Relaxed structures from a DFT study of interstitial O at the threading edge (a-type) dislocation in AlN (P63mc)

They can include metastable forms and reference structures, such as a clean host or a free molecule. Learned potentials proposed many of the starting structures, and made any amorphous part.

The defect in the perfect supercell (Al336N336O, charge +2, net moment 1.8 μB), relaxed in r2SCAN:
673
Lattice="17.088 -18.8346 0 20.1949 18.8346 0 0 0 9.9566" pbc="T T T"
Al 1.553 -1.191 0.011
Al 16.904 -16.855 0.12
Al 3.291 1.981 0.121
N 15.525 -14.328 1.896
N 18.642 -14.335 1.899
N 21.758 -14.327 1.897
N 10.872 -11.656 1.886
N 13.975 -11.646 1.89
N 17.085 -11.646 1.894
N 20.198 -11.646 1.894
N 23.309 -11.645 1.891
N 9.319 -8.968 1.883
N 12.423 -8.961 1.886
N 15.532 -8.959 1.888
N 18.641 -8.959 1.89
N 21.751 -8.959 1.889
N 24.86 -8.96 1.887
N 7.766 -6.279 1.881
N 10.871 -6.274 1.884
N 13.978 -6.272 1.886
N 17.087 -6.271 1.887
N 20.196 -6.271 1.887
N 23.304 -6.272 1.886
N 26.412 -6.274 1.885
N 29.517 -6.277 1.883
N 6.211 -3.589 1.879
N 9.318 -3.585 1.883
N 12.425 -3.584 1.885
N 15.533 -3.583 1.886
N 18.641 -3.583 1.886
N 21.749 -3.584 1.886
N 24.858 -3.584 1.885
N 27.965 -3.586 1.883
N 31.071 -3.588 1.882
N 1.553 -0.893 1.86
N 4.661 -0.891 1.879
N 7.765 -0.894 1.886
N 10.871 -0.894 1.885
N 13.978 -0.895 1.885
N 17.087 -0.895 1.885
N 20.195 -0.895 1.885
N 23.303 -0.896 1.884
N 26.411 -0.896 1.884
N 29.519 -0.896 1.883
N 32.625 -0.896 1.885
N 35.728 -0.892 1.878
N 6.218 1.8 1.888
N 9.32 1.797 1.887
N 12.426 1.795 1.885
N 15.533 1.794 1.885
N 18.641 1.793 1.884
N 21.749 1.792 1.884
N 24.857 1.792 1.883
N 27.964 1.793 1.884
N 31.07 1.795 1.885
N 34.172 1.799 1.886
N 7.769 4.491 1.891
N 10.874 4.487 1.887
N 13.979 4.483 1.885
N 17.087 4.481 1.883
N 20.195 4.48 1.883
N 23.303 4.48 1.882
N 26.41 4.481 1.883
N 29.517 4.484 1.885
N 32.621 4.489 1.89
N 9.323 7.18 1.887
N 12.427 7.176 1.885
N 15.533 7.171 1.883
N 18.64 7.168 1.881
N 21.748 7.168 1.88
N 24.856 7.169 1.881
N 27.963 7.172 1.883
N 10.876 9.869 1.885
N 13.981 9.864 1.882
N 17.086 9.858 1.88
N 20.194 9.855 1.878
N 23.302 9.855 1.878
N 26.41 9.859 1.88
N 18.64 12.544 1.877
N 21.748 12.542 1.874
N 24.856 12.545 1.877
N 15.535 12.553 1.879
N 17.09 15.244 1.877
N 20.194 15.231 1.869
N 23.302 15.231 1.869
N 17.049 -17.002 1.967
N 3.145 1.833 1.968
Al 13.974 -15.238 2.484
Al 17.078 -15.192 2.52
Al 20.205 -15.191 2.52
Al 12.424 -12.549 2.478
Al 15.526 -12.531 2.486
Al 18.641 -12.53 2.486
Al 21.757 -12.53 2.487
Al 10.873 -9.862 2.474
Al 13.977 -9.852 2.478
Al 23.306 -9.851 2.479
Al 26.411 -9.86 2.475
Al 17.086 -9.849 2.48
Al 20.197 -9.849 2.481
Al 9.32 -7.175 2.471
Al 12.425 -7.168 2.474
Al 15.533 -7.165 2.476
Al 18.641 -7.164 2.477
Al 21.75 -7.165 2.476
Al 24.859 -7.168 2.475
Al 27.964 -7.173 2.473
Al 4.668 -4.501 2.468
Al 7.769 -4.488 2.47
Al 10.873 -4.482 2.473
Al 13.979 -4.479 2.474
Al 17.087 -4.478 2.475
Al 20.195 -4.478 2.475
Al 23.304 -4.479 2.474
Al 26.412 -4.481 2.473
Al 29.517 -4.484 2.471
Al 3.129 -1.812 2.46
Al 6.219 -1.8 2.472
Al 9.321 -1.794 2.474
Al 12.426 -1.791 2.474
Al 15.533 -1.79 2.474
Al 18.641 -1.79 2.474
Al 21.75 -1.791 2.473
Al 24.858 -1.791 2.473
Al 27.964 -1.793 2.472
Al 31.068 -1.796 2.473
Al 34.17 -1.801 2.471
Al 1.553 0.917 2.465
Al 4.692 0.891 2.505
Al 7.775 0.898 2.479
Al 10.875 0.898 2.475
Al 13.979 0.898 2.474
Al 17.087 0.898 2.473
Al 20.195 0.898 2.473
Al 23.303 0.897 2.472
Al 26.411 0.897 2.472
Al 29.515 0.897 2.474
Al 32.615 0.897 2.478
Al 35.698 0.89 2.504
Al 6.221 3.598 2.485
Al 9.323 3.591 2.478
Al 12.427 3.588 2.475
Al 15.533 3.587 2.473
Al 18.641 3.586 2.472
Al 21.749 3.586 2.471
Al 24.857 3.586 2.471
Al 27.963 3.587 2.473
Al 31.067 3.589 2.477
Al 7.772 6.287 2.479
Al 10.875 6.281 2.475
Al 13.98 6.277 2.473
Al 17.087 6.275 2.471
Al 20.195 6.273 2.47
Al 23.303 6.273 2.47
Al 26.41 6.275 2.471
Al 29.516 6.278 2.474
Al 12.428 8.969 2.473
Al 15.532 8.964 2.47
Al 18.64 8.961 2.469
Al 21.748 8.96 2.468
Al 24.857 8.961 2.469
Al 27.964 8.965 2.471
Al 17.084 11.649 2.469
Al 20.193 11.646 2.466
Al 23.304 11.646 2.467
Al 13.981 11.657 2.47
Al 26.413 11.651 2.469
Al 15.533 14.345 2.469
Al 18.634 14.333 2.467
Al 21.748 14.33 2.463
Al 20.173 17.022 2.459
N 3.125 -1.816 4.342
N 20.177 17.018 4.342
N 13.983 -15.246 4.383
N 17.088 -15.219 4.401
N 20.196 -15.219 4.402
N 12.428 -12.553 4.378
N 15.532 -12.543 4.384
N 18.642 -12.542 4.386
N 21.751 -12.542 4.385
N 10.875 -9.864 4.374
N 13.98 -9.856 4.377
N 17.087 -9.854 4.379
N 20.196 -9.854 4.38
N 23.304 -9.855 4.378
N 26.409 -9.862 4.375
N 9.321 -7.175 4.372
N 12.426 -7.17 4.374
N 15.533 -7.167 4.376
N 18.641 -7.166 4.377
N 21.749 -7.166 4.376
N 24.857 -7.169 4.375
N 27.963 -7.173 4.373
N 4.667 -4.498 4.364
N 7.768 -4.487 4.37
N 10.873 -4.482 4.373
N 13.979 -4.479 4.375
N 17.087 -4.478 4.375
N 20.195 -4.478 4.375
N 23.303 -4.479 4.375
N 26.411 -4.481 4.373
N 29.517 -4.484 4.371
N 6.213 -1.797 4.372
N 9.318 -1.792 4.374
N 12.425 -1.791 4.374
N 15.533 -1.79 4.375
N 18.641 -1.79 4.375
N 21.749 -1.79 4.374
N 24.857 -1.791 4.373
N 27.965 -1.792 4.373
N 31.071 -1.794 4.372
N 34.176 -1.798 4.371
N 1.553 0.888 4.393
N 4.674 0.891 4.391
N 7.766 0.899 4.379
N 10.872 0.898 4.375
N 13.979 0.898 4.374
N 17.086 0.898 4.374
N 20.195 0.898 4.373
N 23.303 0.897 4.373
N 26.411 0.897 4.373
N 29.518 0.897 4.373
N 32.624 0.897 4.378
N 35.716 0.89 4.39
N 6.212 3.59 4.385
N 9.319 3.59 4.378
N 12.425 3.588 4.375
N 15.532 3.587 4.373
N 18.64 3.586 4.373
N 21.749 3.586 4.372
N 24.857 3.586 4.372
N 27.965 3.586 4.373
N 31.072 3.588 4.376
N 7.767 6.283 4.379
N 10.873 6.279 4.375
N 13.979 6.276 4.373
N 17.086 6.275 4.371
N 20.194 6.274 4.37
N 23.303 6.274 4.37
N 26.411 6.275 4.371
N 29.518 6.277 4.373
N 12.426 8.969 4.373
N 15.531 8.964 4.37
N 18.639 8.962 4.369
N 21.748 8.961 4.368
N 24.857 8.962 4.369
N 27.965 8.965 4.371
N 20.193 11.649 4.365
N 23.303 11.649 4.365
N 13.98 11.657 4.37
N 17.084 11.651 4.367
N 26.413 11.652 4.368
N 15.534 14.347 4.369
N 18.635 14.336 4.364
N 21.748 14.337 4.36
Al 17.063 -17.02 4.931
Al 1.553 -0.958 4.887
Al 3.132 1.815 4.931
Al 20.189 15.22 4.947
Al 23.307 15.221 4.947
Al 15.522 -14.329 4.981
Al 18.642 -14.323 4.992
Al 21.761 -14.329 4.981
Al 10.873 -11.656 4.964
Al 13.975 -11.646 4.968
Al 17.085 -11.642 4.972
Al 20.197 -11.642 4.973
Al 23.308 -11.646 4.969
Al 9.321 -8.969 4.961
Al 12.425 -8.962 4.964
Al 15.532 -8.958 4.967
Al 18.641 -8.957 4.968
Al 21.751 -8.958 4.967
Al 24.859 -8.961 4.965
Al 7.768 -6.282 4.959
Al 10.873 -6.275 4.962
Al 13.979 -6.272 4.964
Al 17.087 -6.271 4.965
Al 20.196 -6.271 4.965
Al 23.304 -6.272 4.964
Al 26.411 -6.274 4.963
Al 29.517 -6.278 4.96
Al 6.217 -3.595 4.958
Al 9.32 -3.587 4.961
Al 12.426 -3.584 4.963
Al 15.533 -3.583 4.963
Al 18.641 -3.583 4.964
Al 21.75 -3.583 4.963
Al 24.858 -3.584 4.962
Al 27.964 -3.586 4.961
Al 31.069 -3.589 4.96
Al 4.665 -0.907 4.965
Al 7.769 -0.898 4.964
Al 10.873 -0.895 4.963
Al 13.979 -0.895 4.963
Al 17.087 -0.895 4.963
Al 20.195 -0.895 4.962
Al 23.304 -0.895 4.962
Al 26.411 -0.896 4.962
Al 29.517 -0.897 4.962
Al 32.621 -0.899 4.962
Al 35.725 -0.908 4.964
Al 6.224 1.799 4.98
Al 9.323 1.797 4.966
Al 12.426 1.795 4.964
Al 15.533 1.794 4.962
Al 18.641 1.793 4.962
Al 21.749 1.793 4.961
Al 24.858 1.793 4.961
Al 27.964 1.793 4.962
Al 31.067 1.795 4.965
Al 34.165 1.798 4.978
Al 7.771 4.491 4.969
Al 10.874 4.487 4.965
Al 13.979 4.483 4.962
Al 17.087 4.482 4.961
Al 20.195 4.481 4.96
Al 23.303 4.481 4.96
Al 26.411 4.482 4.961
Al 29.516 4.485 4.963
Al 32.619 4.49 4.968
Al 9.323 7.18 4.966
Al 12.427 7.175 4.963
Al 15.533 7.171 4.96
Al 18.64 7.169 4.959
Al 21.749 7.168 4.958
Al 24.857 7.169 4.959
Al 27.964 7.172 4.961
Al 10.875 9.868 4.963
Al 13.98 9.864 4.96
Al 17.086 9.857 4.958
Al 20.194 9.854 4.957
Al 23.303 9.855 4.957
Al 26.411 9.858 4.958
Al 18.638 12.54 4.954
Al 21.748 12.538 4.953
Al 24.859 12.541 4.955
Al 15.533 12.551 4.958
Al 17.085 15.239 4.957
N 17.086 -17.028 6.842
N 1.553 -0.997 6.756
N 3.109 1.807 6.843
N 20.188 15.212 6.845
N 23.308 15.213 6.845
N 15.53 -14.338 6.876
N 18.641 -14.337 6.89
N 21.753 -14.338 6.877
N 10.873 -11.657 6.864
N 13.976 -11.649 6.867
N 17.087 -11.648 6.871
N 20.196 -11.647 6.872
N 23.307 -11.648 6.867
N 9.32 -8.969 6.861
N 12.424 -8.962 6.864
N 15.532 -8.96 6.866
N 18.641 -8.959 6.867
N 21.751 -8.96 6.867
N 24.859 -8.961 6.865
N 7.767 -6.28 6.859
N 10.872 -6.274 6.862
N 13.979 -6.272 6.864
N 17.087 -6.271 6.865
N 20.196 -6.271 6.865
N 23.304 -6.272 6.864
N 26.412 -6.274 6.863
N 29.517 -6.277 6.861
N 6.212 -3.59 6.859
N 9.318 -3.586 6.861
N 12.425 -3.584 6.863
N 15.533 -3.583 6.864
N 18.641 -3.583 6.864
N 21.749 -3.584 6.864
N 24.858 -3.584 6.863
N 27.965 -3.586 6.861
N 31.071 -3.588 6.86
N 4.65 -0.898 6.869
N 7.762 -0.896 6.863
N 10.87 -0.895 6.864
N 13.978 -0.895 6.863
N 17.086 -0.895 6.864
N 20.195 -0.896 6.863
N 23.303 -0.896 6.863
N 26.412 -0.896 6.862
N 29.52 -0.897 6.862
N 32.628 -0.898 6.862
N 35.739 -0.899 6.868
N 6.206 1.796 6.881
N 9.317 1.796 6.866
N 12.424 1.795 6.864
N 15.532 1.794 6.863
N 18.641 1.793 6.862
N 21.749 1.792 6.862
N 24.857 1.792 6.862
N 27.965 1.793 6.862
N 31.073 1.794 6.865
N 34.184 1.795 6.88
N 7.767 4.489 6.869
N 10.873 4.486 6.865
N 13.979 4.483 6.863
N 17.086 4.481 6.862
N 20.195 4.48 6.861
N 23.303 4.48 6.861
N 26.411 4.481 6.861
N 29.518 4.483 6.863
N 32.623 4.488 6.868
N 9.322 7.179 6.865
N 12.427 7.175 6.863
N 15.533 7.17 6.861
N 18.64 7.168 6.859
N 21.748 7.167 6.859
N 24.857 7.168 6.859
N 27.964 7.171 6.861
N 10.876 9.868 6.863
N 13.981 9.864 6.86
N 17.085 9.856 6.857
N 20.194 9.853 6.856
N 23.303 9.853 6.856
N 26.411 9.857 6.858
N 18.637 12.538 6.853
N 21.748 12.535 6.852
N 24.859 12.539 6.853
N 15.534 12.553 6.858
N 17.089 15.243 6.858
Al 1.553 0.828 7.117
Al 9.321 -7.175 7.45
Al 4.671 -4.509 7.44
Al 7.77 -4.488 7.448
Al 29.517 -4.485 7.449
Al 3.113 -1.837 7.42
Al 31.07 -1.796 7.45
Al 34.174 -1.801 7.45
Al 18.641 3.586 7.45
Al 21.749 3.585 7.449
Al 24.857 3.586 7.45
Al 17.086 6.274 7.449
Al 20.195 6.273 7.448
Al 23.303 6.273 7.448
Al 26.411 6.274 7.449
Al 15.532 8.963 7.448
Al 18.639 8.96 7.447
Al 21.748 8.959 7.446
Al 24.858 8.96 7.447
Al 27.965 8.964 7.449
Al 17.082 11.647 7.445
Al 20.192 11.643 7.443
Al 23.305 11.643 7.443
Al 26.414 11.648 7.446
Al 13.98 11.657 7.449
Al 15.532 14.345 7.447
Al 18.631 14.325 7.439
Al 21.748 14.322 7.434
Al 20.189 16.997 7.42
Al 13.978 -15.239 7.461
Al 17.084 -15.229 7.459
Al 20.199 -15.228 7.459
Al 12.425 -12.55 7.455
Al 15.53 -12.536 7.457
Al 18.641 -12.532 7.466
Al 21.754 -12.535 7.458
Al 10.873 -9.863 7.452
Al 13.977 -9.854 7.455
Al 23.306 -9.853 7.455
Al 26.411 -9.861 7.453
Al 17.087 -9.85 7.458
Al 20.196 -9.85 7.458
Al 12.425 -7.169 7.452
Al 15.533 -7.166 7.454
Al 18.641 -7.165 7.455
Al 21.75 -7.165 7.455
Al 24.858 -7.168 7.453
Al 27.964 -7.173 7.451
Al 10.873 -4.482 7.451
Al 13.979 -4.479 7.452
Al 17.087 -4.478 7.453
Al 20.195 -4.478 7.453
Al 23.304 -4.479 7.452
Al 26.411 -4.481 7.451
Al 6.215 -1.799 7.451
Al 9.32 -1.794 7.451
Al 12.425 -1.791 7.452
Al 15.532 -1.79 7.452
Al 18.641 -1.79 7.452
Al 21.75 -1.791 7.452
Al 24.858 -1.791 7.451
Al 27.965 -1.793 7.45
Al 4.65 0.899 7.452
Al 7.769 0.896 7.454
Al 10.873 0.898 7.453
Al 13.979 0.898 7.452
Al 17.086 0.898 7.451
Al 20.195 0.898 7.451
Al 23.304 0.897 7.451
Al 26.411 0.897 7.451
Al 29.517 0.896 7.451
Al 32.621 0.895 7.452
Al 35.74 0.898 7.451
Al 6.218 3.597 7.462
Al 9.322 3.591 7.455
Al 12.426 3.588 7.453
Al 15.533 3.587 7.451
Al 27.964 3.586 7.451
Al 31.069 3.589 7.454
Al 7.77 6.286 7.457
Al 10.874 6.28 7.453
Al 13.979 6.276 7.451
Al 29.517 6.277 7.452
Al 12.428 8.969 7.451
N 1.553 0.374 8.943
N 9.322 -7.175 9.35
N 4.682 -4.519 9.339
N 7.77 -4.486 9.348
N 29.516 -4.484 9.35
N 3.145 -1.878 9.333
N 34.179 -1.793 9.35
N 17.085 6.274 9.35
N 20.194 6.273 9.349
N 23.303 6.273 9.349
N 26.411 6.274 9.35
N 15.53 8.962 9.349
N 18.638 8.96 9.347
N 21.748 8.959 9.346
N 24.858 8.96 9.347
N 27.966 8.963 9.349
N 17.079 11.644 9.345
N 20.191 11.644 9.344
N 23.306 11.644 9.344
N 26.418 11.645 9.346
N 13.979 11.657 9.349
N 15.532 14.347 9.347
N 18.62 14.315 9.339
N 21.748 14.322 9.339
N 20.157 16.956 9.332
N 13.981 -15.239 9.363
N 17.054 -15.166 9.365
N 20.229 -15.165 9.366
N 12.427 -12.551 9.356
N 15.524 -12.515 9.356
N 18.642 -12.524 9.364
N 21.76 -12.514 9.357
N 10.874 -9.863 9.352
N 26.41 -9.861 9.354
N 13.976 -9.848 9.354
N 17.087 -9.846 9.357
N 20.196 -9.846 9.357
N 23.307 -9.847 9.355
N 12.425 -7.167 9.352
N 15.533 -7.164 9.354
N 18.641 -7.162 9.355
N 21.75 -7.163 9.354
N 24.858 -7.166 9.353
N 27.963 -7.173 9.351
N 10.873 -4.481 9.351
N 13.979 -4.478 9.353
N 17.087 -4.477 9.354
N 20.195 -4.477 9.354
N 23.303 -4.478 9.353
N 26.411 -4.48 9.351
N 6.211 -1.791 9.351
N 9.318 -1.792 9.352
N 12.425 -1.791 9.352
N 15.532 -1.79 9.353
N 18.641 -1.789 9.353
N 21.749 -1.79 9.352
N 24.857 -1.791 9.352
N 27.965 -1.792 9.351
N 31.072 -1.794 9.35
N 4.63 0.912 9.367
N 7.766 0.896 9.354
N 10.871 0.898 9.353
N 13.978 0.898 9.352
N 17.086 0.898 9.352
N 20.195 0.898 9.352
N 23.303 0.897 9.351
N 26.411 0.897 9.351
N 29.519 0.896 9.351
N 32.624 0.894 9.352
N 35.761 0.911 9.367
N 6.215 3.596 9.365
N 9.32 3.589 9.356
N 12.425 3.587 9.353
N 15.532 3.586 9.352
N 18.64 3.586 9.351
N 21.749 3.585 9.35
N 24.857 3.585 9.35
N 27.965 3.586 9.351
N 31.071 3.587 9.354
N 7.768 6.285 9.357
N 10.873 6.279 9.354
N 13.978 6.276 9.351
N 29.518 6.276 9.352
N 12.426 8.968 9.351
O 18.642 -17.368 9.785
Al 10.871 -11.655 9.942
Al 13.967 -11.633 9.947
Al 23.316 -11.632 9.948
Al 9.32 -8.969 9.939
Al 12.422 -8.958 9.943
Al 15.531 -8.954 9.945
Al 18.641 -8.952 9.946
Al 21.752 -8.954 9.945
Al 24.861 -8.957 9.944
Al 7.769 -6.282 9.937
Al 10.872 -6.274 9.94
Al 13.979 -6.27 9.942
Al 17.087 -6.269 9.943
Al 20.196 -6.269 9.943
Al 23.305 -6.27 9.942
Al 26.412 -6.273 9.941
Al 29.516 -6.278 9.939
Al 6.219 -3.595 9.935
Al 9.321 -3.587 9.94
Al 12.426 -3.584 9.941
Al 15.533 -3.583 9.942
Al 18.641 -3.582 9.942
Al 21.75 -3.583 9.941
Al 24.858 -3.584 9.941
Al 27.964 -3.586 9.94
Al 31.068 -3.589 9.938
Al 4.659 -0.908 9.94
Al 7.769 -0.899 9.943
Al 10.873 -0.896 9.942
Al 13.979 -0.895 9.941
Al 17.087 -0.895 9.941
Al 20.195 -0.895 9.941
Al 23.304 -0.895 9.94
Al 26.411 -0.896 9.94
Al 29.517 -0.897 9.94
Al 32.62 -0.901 9.942
Al 35.731 -0.909 9.939
Al 6.237 1.801 9.946
Al 9.324 1.796 9.944
Al 12.426 1.795 9.942
Al 15.533 1.794 9.941
Al 18.641 1.793 9.94
Al 21.749 1.793 9.939
Al 24.858 1.793 9.939
Al 27.964 1.793 9.94
Al 31.066 1.795 9.942
Al 34.153 1.8 9.945
Al 7.777 4.494 9.949
Al 10.875 4.487 9.943
Al 13.979 4.483 9.941
Al 17.087 4.481 9.939
Al 20.195 4.481 9.938
Al 23.303 4.481 9.938
Al 26.411 4.482 9.939
Al 29.515 4.484 9.941
Al 32.613 4.493 9.947
Al 9.325 7.181 9.944
Al 12.427 7.175 9.941
Al 15.532 7.17 9.939
Al 18.64 7.168 9.937
Al 21.749 7.167 9.937
Al 24.857 7.168 9.937
Al 27.964 7.171 9.939
Al 10.876 9.869 9.941
Al 13.98 9.863 9.938
Al 17.083 9.853 9.937
Al 20.193 9.85 9.935
Al 23.304 9.851 9.935
Al 26.413 9.854 9.937
Al 18.631 12.527 9.934
Al 21.748 12.525 9.932
Al 24.866 12.527 9.935
Al 15.532 12.551 9.936
Al 17.083 15.238 9.934
Al 20.169 15.168 9.93
Al 23.328 15.169 9.93
Al 15.498 -14.283 9.952
Al 18.642 -14.301 9.955
Al 21.785 -14.282 9.953
Al 17.083 -11.631 9.95
Al 20.2 -11.631 9.951
